Simulation summary

| Crystal | Symmetry | System | Functional | Remark | Result |
|---|---|---|---|---|---|
| Zn4TeS3 | P-43m | - | r²SCAN+rVV10 | - | calculated density 4.71 g cm⁻³; E_hull (compound itself excluded from the hull) 54 meV per atom; crystal binding energy relative to isolated atoms 3.12 eV per atom |
| CsZnAsSe4 | I-4 | - | r²SCAN | - | cell volume per atom 32.7 A^3/atom |
| CrIBr2 | C2/m | - | r²SCAN+rVV10 | - | cell volume per atom 29.1 A^3/atom |
| Ba3Os2O9 | R-3m | - | PBE | - | calculated density 7.83 g cm⁻³; E_hull (compound itself excluded from the hull) -50 meV per atom; crystal binding energy relative to isolated atoms 5.54 eV per atom; total DOS at the Fermi energy 0.44 per eV per atom |
| SiHS | R-3 | - | HSE06 | - | calculated lowest direct bandgap 4.05 eV |
| Cs5FeO4 | Cmc21 | - | r²SCAN+rVV10 | the magnetic order is undecided | magnetic moment per atom 0.00 μB per atom |
| Al4SiP2S | I-42m | - | HSE06+D3 | - | cell volume per atom 20.4 A^3/atom |
| TiWFe2B2 | P-62m | - | r²SCAN | - | cell volume per atom 10.3 A^3/atom |
| NaPtTe2 | R-3m | - | r²SCAN | - | cell volume per atom 26.3 A^3/atom |
| TlZnCl3 | Pnma | - | r²SCAN | - | ΔHf -1.31 eV per atom |
| Ca2EuPbO | P4/mmm | - | r²SCAN+rVV10 | - | maximum atomic magnetic moment μ_max 6.68 Bohr magnetons; spontaneous magnetization 0.00 T; Fermi-level spin polarization magnitude 0.0 %; energy change from FM to the most stable non-FM ordering -7 meV per magnetic atom |
| Pd2AgGa | P4/mmm | compare: mixture | RPBE against the same mixture | - | RPBE energy relative to the mixture of competing phases 36 meV per atom |
| CuNiMn3O8 | R3m | - | r²SCAN+U | - | ΔHf -1.55 eV per atom |
| BaMn(CO3)F2 | P6_3/m | - | r²SCAN+U | - | magnetic moment per atom 0.00 μB per atom |
| KCr2O4 | P2/m | - | r²SCAN | the magnetic order is undecided | maximum atomic magnetic moment μ_max 2.13 Bohr magnetons; spontaneous magnetization 0.63 T; Fermi-level spin polarization magnitude 100 %; energy change from FM to the most stable non-FM ordering 0.0 meV per magnetic atom |
| NH3BH3 | Cmc2_1 | - | r²SCAN+D4 | - | ΔHf -0.30 eV per atom |
| KYGeS4 | P21 | - | r²SCAN+rVV10 | - | magnetic moment per atom 0.00 μB per atom |
| Li7Si2O6(AsO4) | Cm | ion: Li, by: vacancy, directions: 1 | r²SCAN (on a learned potential's structures, which DFT didn't relax again where its forces were small, with any size correction from that potential's own relaxations) | - | Li vacancy migration barrier along the lowest-energy path 0.78 eV |
| MnSbO4 | I41md | - | r²SCAN+rVV10 | - | calculated density 6.11 g cm⁻³; total DOS at the Fermi energy 0.125 per eV per atom |
| AgLaTi2O6 | R32 | - | HSE06 | - | calculated bandgap energy 2.96 eV |
| Co2V3O5(OH)3 | R3 | - | r²SCAN | - | calculated density 4.50 g cm⁻³; E_hull (compound itself excluded from the hull) 73 meV per atom; crystal binding energy relative to isolated atoms 5.12 eV per atom |
| hexagonal FeInO3 | - | - | HSE06 | - | maximum atomic magnetic moment μ_max 3.88 Bohr magnetons; spontaneous magnetization 0.00 T; energy change from FM to the most stable non-FM ordering -180 meV per magnetic atom |
| LuHfTaO6 | Pca2_1 | - | r²SCAN | - | cell volume per atom 11.8 A^3/atom |
| Gd2CuO4 | Cmce | - | r²SCAN | - | calculated density 8.14 g cm⁻³; E_hull (compound itself excluded from the hull) -3 meV per atom; crystal binding energy relative to isolated atoms 6.21 eV per atom |